Computed values

Within DFT (PBEsol), ScNi6C2Te2 in Pm (-1.2% biaxial strain in the (100) plane) is found to have a longest C–neighbour distance in the first coordination sphere of 2.046 Å and an ε_zz (z normal to the (100) plane) of 0.929 %.
TaNb2CN2 in Imm2 (-3% biaxial strain in the (001) plane) was studied in DFT (r2SCAN), where its longest C–neighbour distance in the first coordination sphere equals 2.130 Å and its ε_zz (z normal to the (001) plane) equals 2.826 %.
TiTa2NbC4 in P2/m (+1.6% uniaxial strain along [010]) was studied in DFT (PBE), where its longest C–neighbour distance in the first coordination sphere equals 2.244 Å and its ⟨ε_⊥⟩ equals -0.346 %.
GeSiCSn in Pmn21 (+2% uniaxial strain along [001]) was studied in DFT (PBEsol), where its longest C–neighbour distance in the first coordination sphere equals 1.882 Å and its ⟨ε_⊥⟩ equals -0.576 %.
Within DFT (r2SCAN), Ti4TaW3C4 in Cm (+2% biaxial strain in the (001) plane) is found to have a longest C–neighbour distance in the first coordination sphere of 2.180 Å and an ε_zz (z normal to the (001) plane) of -1.970 %.
Within DFT (PBE), Hf2ZrC3 in Cmcm (-0.8% biaxial strain in the (001) plane) is found to have a longest C–neighbour distance in the first coordination sphere of 2.344 Å and an ε_zz (z normal to the (001) plane) of 0.324 %.
Within DFT (PBEsol), Zr2Ta3C5 in C2/m (+2.25% biaxial strain in the (001) plane) is found to have a longest C–neighbour distance in the first coordination sphere of 2.350 Å and an ε_zz (z normal to the (001) plane) of -1.125 %.
Within DFT (PBE), Ti2NbTa2C5 in C2/m (+2.25% biaxial strain in the (100) plane) is found to have a longest C–neighbour distance in the first coordination sphere of 2.281 Å and an ε_zz (z normal to the (100) plane) of -1.218 %.